half-Heusler AuScSn (110) surface [F-43m], thickness t = 4.5 Å by hybrid DFT (HSE06) (remark: doubtful: the step to a band edge, which was taken from another method's bands, may not hold here) -> ionisation energy 4.18 eV
Al$_2$InSb$_3$ [I-4m2], neutral interstitial H (H$_{\mathrm{i}}$), 30-site supercell by hybrid DFT (HSE06) (remark: doubtful) -> computed largest energy gap near the Fermi level 0.690 eV
lanthanum orthoantimonate [Pbcn], Ta at the Sb position (Ta$_{\mathrm{Sb}}$), 1 out of 8 by DFT (r2SCAN) -> substitutional energy -5.51 eV
IrCoSi4 [R-3m], (11-20) surface, 7.8 Å film by DFT-PBE -> γ$_{surf}$ 1.45 J m⁻²